formula & space group & functional & enthalpy of formation [eV atom⁻¹] & observed \\
\hline
rhombohedral TlTmS$_{2}$ & R$\bar{3}$m & r²SCAN+rVV10 & -1.74 & - \\
tetragonal Np$_{2}$Pd$_{2}$In & P4/mbm & r2SCAN & -0.68 & - \\
rhombohedral NaLi$_{2}$InCl$_{6}$ & R3 & r2SCAN & -1.80 & - \\
monoclinic NaGd$_{3}$Ti$_{2}$Sb$_{2}$O$_{14}$ & C2/m & r2SCAN & -2.93 & - \\
orthorhombic CeNp$_{3}$S$_{4}$ & Cmmm & r2SCAN & -2.14 & - \\
Rb(H2SO4)(HSO4) & P21/c & r2SCAN & -1.44 & - \\
rhombohedral LaPd$_{6}$Al$_{12}$ & R$\bar{3}$m & r2SCAN & -0.65 & - \\
hexagonal NaSrBi & P$\bar{6}$2m & r²SCAN+rVV10 & -0.92 & - \\
Ba3RhPt6B2 & R-3m & r2SCAN & -0.68 & - \\
MnCo3Zn & Cmcm & r2SCAN & -0.04 & - \\
monoclinic Ti$_{2}$VPd$_{8}$ & C2/m & r2SCAN & -0.48 & - \\
orthorhombic CsCuPu$_{2}$S$_{4}$ & Cmcm & r2SCAN & -1.75 & - \\
hexagonal Ti$_{4}$GaC$_{2}$S & P$\bar{6}$m2 & r2SCAN & -1.13 & - \\
Sc6C2Bi3 & I4/mmm & r2SCAN & -0.77 & - \\
Au5In & R32 & r2SCAN & -0.10 & - \\
tetragonal Ti$_{3}$VZn$_{2}$ & P4/mmm & r2SCAN & -0.18 & - \\
ZrMn5P3 & P21/m & r2SCAN & -0.77 & - \\
Li3AgZr2S6 & C2/m & r2SCAN & -1.50 & - \\
orthorhombic BaSr$_{6}$Mg & Amm2 & r2SCAN & 0.01 & - \\
rhombohedral GaTe & R$\bar{3}$m & r²SCAN+rVV10 & -0.41 & GaTe (C2/m): formation enthalpy = -78 kJ/mol (298 K, calorimetry) \\
tetragonal Er$_{2}$Re$_{3}$Si$_{5}$ & P4/mnc & r2SCAN & -0.63 & - \\
trigonal TlCaInCl$_{6}$ & P$\bar{3}$1c & r²SCAN+rVV10 & -1.85 & - \\
cubic Cs$_{4}$CaNp$_{3}$O$_{12}$ & Im$\bar{3}$m & r2SCAN & -2.84 & - \\
Rb3Pa2NpTe6 & C2/m & r²SCAN+rVV10 & -1.23 & - \\
Ba2AlSnTe5 & Cmc21 & r²SCAN+rVV10 & -1.16 & - \\
hexagonal CaMg$_{2}$Zn$_{3}$ & P6$_{3}$/mmc & r2SCAN & -0.15 & - \\
monoclinic Cu$_{3}$TcCl$_{8}$ & C2 & r2SCAN & -0.79 & - \\
tetragonal Ca$_{2}$Cu$_{3}$Ga$_{4}$Al & P$\bar{4}$m2 & r2SCAN & -0.38 & - \\
triclinic C$_{3}$H$_{11}$ClNOP & P$\bar{1}$ & r²SCAN+rVV10 & -0.48 & - \\
Mg8Au2Ge & Immm & r2SCAN & -0.33 & - \\
monoclinic U$_{4}$Pt$_{11}$Ga$_{20}$ & C2/m & r2SCAN & -0.71 & - \\
monoclinic CaCuSbTe$_{3}$ & P2$_{1}$/m & r²SCAN+rVV10 & -0.63 & - \\